With PBE0-D3(BJ)//ωB97X-D3(BJ), we obtain for gaseous GaCl2(NSi2H6) (name: dichloro(disilylamido)gallium) an IP_vert of 9.78 eV.
With ωB97M-V//ωB97X-D3(BJ), we obtain for gaseous Mo(PMe3) (name: (trimethylphosphine)molybdenum) (remark: not checked against measurements; a ground state's spin is unsure) an IP_vert of 4.93 eV, an adiabatic ionization energy of 4.87 eV, a vertical electron affinity of 0.17 eV and an adiabatic electron affinity (AEA) of 0.19 eV.
With CCSD(T)//ωB97X-D3(BJ), we obtain for gaseous InOI (name: iodooxoindium) (remark: not checked against measurements) an IP_vert of 9.38 eV, an adiabatic IP (cation undergoes rearrangement) of 7.84 eV and an adiabatic electron affinity (AEA) of 2.05 eV.
Calculations on gaseous Ge(GeH3)Cl3 (name: trichloro(germyl)germane) with PBE0-D3(BJ)//ωB97X-D3(BJ) yield an IP_vert of 10.35 eV.
With ωB97M-V//ωB97X-D3(BJ), we obtain for gaseous CF2ICF2I (name: tetrafluoro-1,2-diiodoethane) an IP_vert of 10.09 eV.
With PBE0-D3(BJ)//ωB97X-D3(BJ), we obtain for gaseous SbMe2(NCO) (name: (isocyanato)dimethylantimony) (remark: not checked against measurements) an IP_vert of 8.85 eV, an adiabatic ionization energy of 8.45 eV, an adiabatic electron affinity (AEA) of 0.52 eV and a first VDE of the corresponding monoanion of 2.03 eV.
Calculations on gaseous TiCl3(SMe) (name: trichloro(methanethiolato)titanium) with ωB97M-V//ωB97X-D3(BJ) (remark: not checked against measurements) yield an IP_vert of 9.73 eV, an adiabatic ionization energy of 9.23 eV and a vertical electron affinity of 2.33 eV.
Calculations on gaseous SnMe2(CF3) (name: dimethyl(trifluoromethyl)tin) with B2GP-PLYP-D3(BJ)//ωB97X-D3(BJ) (remark: not checked against measurements) yield an IP_vert of 8.10 eV, an adiabatic ionization energy of 7.13 eV, a vertical electron affinity of 1.64 eV, an adiabatic electron affinity (AEA) of 2.35 eV and a first VDE of the corresponding monoanion of 2.81 eV.
Calculations on gaseous BCl(OtBu) (name: (tert-butoxo)chloroboron) with r2SCAN-D4//ωB97X-D3(BJ) (remark: not checked against measurements) yield an IP_vert of 7.95 eV, an adiabatic ionization energy of 6.20 eV, a vertical electron affinity of 0.10 eV, an adiabatic EA with the anion optimized to a complex of weakly interacting fragments of 0.93 eV and an E(neutral) − E(anion) at the optimised anion geometry (weakly bound fragments) of 3.99 eV.
Calculations on gaseous Zn(iPr)2 (name: diisopropylzinc) with ωB97M-V//ωB97X-D3(BJ) yield an IP_vert of 8.18 eV.
Calculations on gaseous Al(EtCp)Me (name: (ethylcyclopentadienyl)(methyl)aluminium) with ωB97M-V//ωB97X-D3(BJ) (remark: not checked against measurements) yield an IP_vert of 5.88 eV, an adiabatic ionization energy of 4.77 eV, a vertical electron affinity of 0.31 eV, an EA_ad (rearranged anion structure) of 1.11 eV and an E(neutral) − E(anion) at the rearranged anion geometry of 2.06 eV.
With r2SCAN-D4//ωB97X-D3(BJ), we obtain for gaseous HO2 (name: hydroperoxyl radical) (remark: not checked against measurements) an IP_vert of 11.32 eV, a vertical electron affinity of 0.21 eV and a first VDE of the corresponding monoanion of 1.10 eV.
Calculations on gaseous GaMe2(NH3) (name: amminedimethylgallium) with PBE0-D3(BJ)//ωB97X-D3(BJ) (remark: not checked against measurements) yield an IP_vert of 6.00 eV, an adiabatic ionization energy of 4.89 eV, a vertical electron affinity of 0.10 eV, an adiabatic EA with the anion optimized to a complex of weakly interacting fragments of 0.56 eV and an E(neutral) − E(anion) at the optimised anion geometry (weakly bound fragments) of 1.39 eV.
With PBE0-D3(BJ)//ωB97X-D3(BJ), we obtain for gaseous CoH2F (name: fluorodihydridocobalt) (remark: not checked against measurements; the double hybrid and the other functionals disagree; a ground state's spin is unsure; a species has a lower, rearranged form) an IP_vert of 9.83 eV.
Calculations on gaseous Ga(tBu)3 (name: tris(tert-butyl)gallium) with r2SCAN-D4//ωB97X-D3(BJ) (remark: this method's mean absolute error is over its lab check's limit) yield an IP_vert of 7.58 eV.
Calculations on gaseous MoO2Et (name: ethyldioxomolybdenum) with PBE0-D3(BJ)//ωB97X-D3(BJ) (remark: not checked against measurements) yield an IP_vert of 8.41 eV, an adiabatic ionization energy of 8.24 eV, a vertical electron affinity of 1.17 eV, an EA_ad (rearranged anion structure) of 2.59 eV and an E(neutral) − E(anion) at the rearranged anion geometry of 3.39 eV.